Calculated properties

- layer of adsorbed C5H5 on the Al/Sc-terminated Al₃Sc(111) slab, in-plane cell area 1.16 nm²: r2SCAN+rVV10//rev-vdW-DF2 (remark: not checked against measurements; at best metastable in rev-vdW-DF2; a forced packing, past saturation) mean formation energy per adsorbate at 4.3 per nm², against CH₄(g) and H₂(g) 6.20 eV
- Si-terminated hexagonal MoSi₂(101̄1) surface with a layer of adsorbed Mo atoms, in-plane cell area 1.07 nm²: optB88-vdW//rev-vdW-DF2 (remark: not checked against measurements; the surface itself rearranges; at best metastable in rev-vdW-DF2; lies above a mixture of thinner and denser layers in rev-vdW-DF2; may be far too high, as forms that rebuild the surface were set aside) E_f per adsorbate at 11.2 nm⁻² (average, referenced to bulk Mo) 0.75 eV, E_f per adsorbate at 13.1 nm⁻² (average, referenced to bulk Mo) 0.73 eV
- cobalt (0001) surface with adsorbed SiCl, in-plane cell area 0.85 nm²: r2SCAN+rVV10//rev-vdW-DF2 (remark: not checked against measurements; its magnetic state may differ from rev-vdW-DF2's) mean energy of formation per adspecies at a surface density of 4.7 nm⁻², relative to SiH₄(g), HCl(g) and H₂(g) -1.98 eV, mean energy of formation per adspecies at a surface density of 5.9 nm⁻², relative to SiH₄(g), HCl(g) and H₂(g) -1.95 eV, mean energy of formation per adspecies at a surface density of 7.1 nm⁻², relative to SiH₄(g), HCl(g) and H₂(g) -1.96 eV, mean energy of formation per adspecies at a surface density of 9.4 nm⁻², relative to SiH₄(g), HCl(g) and H₂(g) -1.78 eV, mean energy of formation per adspecies at a surface density of 10.6 nm⁻², relative to SiH₄(g), HCl(g) and H₂(g) -1.62 eV
- an adlayer of atomic Ti on Al-terminated γ-TiAl(110), 1.37 nm² cell: optB88-vdW//rev-vdW-DF2 (remark: not checked against measurements) E_f per adsorbate at 0.7 nm⁻² (average, referenced to bulk Ti) 0.57 eV, E_f per adsorbate at 17.5 nm⁻² (average, referenced to bulk Ti) 0.13 eV, E_f per adsorbate at 19.0 nm⁻² (average, referenced to bulk Ti) 0.15 eV
- layer of Ru adatoms on the Ru(101̄5) surface, in-plane cell area 1.35 nm²: r2SCAN+rVV10//rev-vdW-DF2 (remark: not checked against measurements) E_f per adsorbate at 0.7 nm⁻² (average, referenced to bulk Ru) 0.42 eV, E_f per adsorbate at 5.9 nm⁻² (average, referenced to bulk Ru) 0.06 eV, E_f per adsorbate at 8.9 nm⁻² (average, referenced to bulk Ru) 0.04 eV, E_f per adsorbate at 17.7 nm⁻² (average, referenced to bulk Ru) 0.04 eV
- iridium (111) surface with adsorbed C₂H₅, in-plane cell area 1.03 nm²: rev-vdW-DF2 mean formation energy per adsorbate at 1.0 per nm², against CH₄(g) and H₂(g) 0.78 eV, mean formation energy per adsorbate at 1.9 per nm², against CH₄(g) and H₂(g) 0.78 eV, mean formation energy per adsorbate at 2.9 per nm², against CH₄(g) and H₂(g) 0.77 eV, mean formation energy per adsorbate at 3.9 per nm², against CH₄(g) and H₂(g) 0.77 eV, mean formation energy per adsorbate at 4.8 per nm², against CH₄(g) and H₂(g) 0.85 eV, mean formation energy per adsorbate at 5.8 per nm², against CH₄(g) and H₂(g) 0.94 eV
- CH overlayer on NiSi(111) with both Ni and Si exposed, in-plane cell area 1.16 nm²: RPBE//rev-vdW-DF2 (remark: not checked against measurements; the surface itself rearranges) mean formation energy per adsorbate at 6.9 per nm², against CH₄(g) and H₂(g) 1.59 eV, mean formation energy per adsorbate at 10.4 per nm², against CH₄(g) and H₂(g) 1.71 eV, mean formation energy per adsorbate at 11.2 per nm², against CH₄(g) and H₂(g) 1.83 eV, mean formation energy per adsorbate at 12.1 per nm², against CH₄(g) and H₂(g) 1.99 eV
- layer of adsorbed NH on silicon-terminated NiSi₂ (111), in-plane cell area 1.15 nm²: rev-vdW-DF2 (remark: not checked against measurements; the surface itself rearranges; at best metastable in rev-vdW-DF2) mean formation energy per adsorbate at 9.5 per nm², against NH₃(g) and H₂(g) 0.03 eV, mean formation energy per adsorbate at 13.0 per nm², against NH₃(g) and H₂(g) 0.22 eV
- acac adlayer on mixed Al/Co-terminated CoAl(110), 0.91 nm² cell, acac: acetylacetonate: rev-vdW-DF2 (remark: not checked against measurements; the surface itself rearranges) mean energy of formation per adspecies at a surface density of 3.3 nm⁻², relative to CH₄(g), H₂O(g) and H₂(g) 3.81 eV
- CHC/ZrSi₂(021) adlayer (Si-terminated substrate, axes c < a < b), in-plane cell area 0.92 nm²: rev-vdW-DF2 (remark: not checked against measurements; the surface itself rearranges; lies above a mixture of thinner and denser layers in rev-vdW-DF2) mean formation energy per adsorbate at 7.6 per nm², against CH₄(g) and H₂(g) 3.08 eV, mean formation energy per adsorbate at 8.7 per nm², against CH₄(g) and H₂(g) 3.20 eV, mean formation energy per adsorbate at 10.9 per nm², against CH₄(g) and H₂(g) 3.38 eV
- molybdenum (111) surface with adsorbed HCOO, in-plane cell area 1.2 nm²: optB88-vdW//rev-vdW-DF2 mean energy of formation per adspecies at a surface density of 0.8 nm⁻², relative to H₂O(g), CH₄(g) and H₂(g) -0.41 eV, mean energy of formation per adspecies at a surface density of 2.5 nm⁻², relative to H₂O(g), CH₄(g) and H₂(g) -0.48 eV, mean energy of formation per adspecies at a surface density of 5.0 nm⁻², relative to H₂O(g), CH₄(g) and H₂(g) -0.48 eV, mean energy of formation per adspecies at a surface density of 5.8 nm⁻², relative to H₂O(g), CH₄(g) and H₂(g) -0.43 eV, mean energy of formation per adspecies at a surface density of 7.5 nm⁻², relative to H₂O(g), CH₄(g) and H₂(g) -0.11 eV, mean energy of formation per adspecies at a surface density of 8.3 nm⁻², relative to H₂O(g), CH₄(g) and H₂(g) 0.16 eV
- layer of adsorbed CHC on aluminum-terminated Al₃Ta (110), in-plane cell area 1.4 nm²: RPBE//rev-vdW-DF2 (remark: not checked against measurements; the surface itself rearranges; lies above a mixture of thinner and denser layers in rev-vdW-DF2) mean formation energy per adsorbate at 5.7 per nm², against CH₄(g) and H₂(g) 3.82 eV
- an adlayer of SiCl on Si-terminated HfSi(210) (axes b < c < a), 1.07 nm² cell: optB88-vdW//rev-vdW-DF2 (remark: not checked against measurements; at best metastable in rev-vdW-DF2; lies above a mixture of thinner and denser layers in rev-vdW-DF2) mean energy of formation per adspecies at a surface density of 7.5 nm⁻², relative to SiH₄(g), HCl(g) and H₂(g) -1.18 eV
- an adlayer of NH on Sc/Si-terminated ScSi(010) (axes c < a < b), 1.16 nm² cell: optB88-vdW//rev-vdW-DF2 (remark: not checked against measurements) mean formation energy per adsorbate at 0.9 per nm², against NH₃(g) and H₂(g) -0.54 eV, mean formation energy per adsorbate at 3.4 per nm², against NH₃(g) and H₂(g) -0.75 eV, mean formation energy per adsorbate at 11.2 per nm², against NH₃(g) and H₂(g) -0.70 eV
- an adlayer of N(CH3)2 on Si-terminated C49-TiSi2(021) (axes a < c < b), 1.36 nm² cell: r2SCAN+rVV10//rev-vdW-DF2 (remark: not checked against measurements; the surface itself rearranges; may be far too high, as forms that rebuild the surface were set aside) mean energy of formation per adspecies at a surface density of 6.6 nm⁻², relative to CH₄(g), NH₃(g) and H₂(g) 2.03 eV, mean energy of formation per adspecies at a surface density of 7.4 nm⁻², relative to CH₄(g), NH₃(g) and H₂(g) 2.40 eV
- adsorbed NH₂ on the Si-terminated (112) surface of tetragonal WSi₂, in-plane cell area 1.24 nm²: rev-vdW-DF2 (remark: not checked against measurements; the surface itself rearranges) mean formation energy per adsorbate at 4.8 per nm², against NH₃(g) and H₂(g) -0.93 eV, mean formation energy per adsorbate at 6.4 per nm², against NH₃(g) and H₂(g) -0.88 eV, mean formation energy per adsorbate at 7.2 per nm², against NH₃(g) and H₂(g) -0.84 eV, mean formation energy per adsorbate at 9.6 per nm², against NH₃(g) and H₂(g) -0.73 eV, mean formation energy per adsorbate at 11.3 per nm², against NH₃(g) and H₂(g) -0.64 eV, mean formation energy per adsorbate at 12.9 per nm², against NH₃(g) and H₂(g) -0.55 eV
- adsorbed layer of F atoms on Si-terminated Mo₃Si(110), in-plane cell area 1.35 nm²: rev-vdW-DF2 (remark: not checked against measurements; the surface itself rearranges; at best metastable in rev-vdW-DF2; may be far too high, as forms that rebuild the surface were set aside) average formation energy per adsorbate at a coverage of 20.0 nm⁻², relative to gas-phase F₂ -3.47 eV
- adlayer of EtCp on Si-terminated CoSi2(111), in-plane cell area 1.12 nm²: optB88-vdW//rev-vdW-DF2 (remark: not checked against measurements; a forced packing, past saturation) mean formation energy per adsorbate at 5.4 per nm², against CH₄(g) and H₂(g) 7.28 eV
- an adlayer of CH2CHCH2 on Si-terminated MnP-type RhSi(011) (axes b < a < c), 1.58 nm² cell: RPBE//rev-vdW-DF2 (remark: not checked against measurements; a forced packing, past saturation) mean formation energy per adsorbate at 8.2 per nm², against CH₄(g) and H₂(g) 4.82 eV
- NH(ads) on θ-phase CuAl₂(001), Al termination, in-plane cell area 1.46 nm²: RPBE//rev-vdW-DF2 (remark: not checked against measurements; the surface itself rearranges; at best metastable in rev-vdW-DF2; lies above a mixture of thinner and denser layers in rev-vdW-DF2) mean formation energy per adsorbate at 12.3 per nm², against NH₃(g) and H₂(g) -0.44 eV
- layer of adsorbed CH₃O on silicon-terminated Mo₅Si₃ (110), in-plane cell area 1.01 nm²: r2SCAN+rVV10//rev-vdW-DF2 (remark: not checked against measurements; the surface itself rearranges; may be far too high, as forms that rebuild the surface were set aside) mean energy of formation per adspecies at a surface density of 12.9 nm⁻², relative to CH₄(g), H₂O(g) and H₂(g) 0.98 eV
- layer of adsorbed N(CH₃)₂ on silicon-terminated TaSi₂ (101̄2), in-plane cell area 1.53 nm²: rev-vdW-DF2 (remark: not checked against measurements; the surface itself rearranges; a forced packing, past saturation; may be far too high, as forms that rebuild the surface were set aside) mean energy of formation per adspecies at a surface density of 7.9 nm⁻², relative to CH₄(g), NH₃(g) and H₂(g) 2.57 eV
- adsorbed layer of N,N'-dimethylacetamidinate (Me-amd) ligands on nickel (111), 0.85 nm² cell, Me-amd: N,N'-dimethylacetamidinate: optB88-vdW//rev-vdW-DF2 (remark: not checked against measurements; at best metastable in rev-vdW-DF2; a forced packing, past saturation) mean energy of formation per adspecies at a surface density of 4.7 nm⁻², relative to CH₄(g), NH₃(g) and H₂(g) 4.40 eV
- PtSi(011) (axes b < a < c), Si-terminated, with an atomic I adlayer, in-plane cell area 1.58 nm²: RPBE//rev-vdW-DF2 (remark: not checked against measurements; lies above a mixture of thinner and denser layers in rev-vdW-DF2) average formation energy per adsorbate at a coverage of 8.9 nm⁻², relative to gas-phase I2 -0.30 eV